crystal	space group	lab value	theory	result
tetragonal Mo4Ta	I4/mmm	-	r2SCAN, harmonic	lowest zone-center optical phonon frequency from r2SCAN (imaginary modes shown as negative) 110 1/cm; highest optical phonon frequency at the Gamma point calculated with r2SCAN without LO/TO splitting 271 1/cm; lowest phonon frequency at cell-doubling wave vectors from r2SCAN (negative values denote imaginary modes) 57 1/cm; most negative vibrational frequency with the r2SCAN meta-GGA (0 if all frequencies are real) 0 1/cm; maximum phonon wavenumber at the r2SCAN level 278 1/cm; average phonon frequency (r2SCAN) 192 1/cm
tellurobismuthite (bismuth telluride)	-	density = 7.642 g/cm³ (tellurobismuthite)	r2SCAN+D4	calculated density 7.51 g/cm3; energy above the convex hull of competing phases -64 meV atom⁻¹
MgZrO3	R-3	-	DFT (r2SCAN)	atomic volume 11.6 Å^3/atom
rhombohedral MnGeB2O6	R-3	-	r2SCAN+U	heat of formation -2.35 eV/atom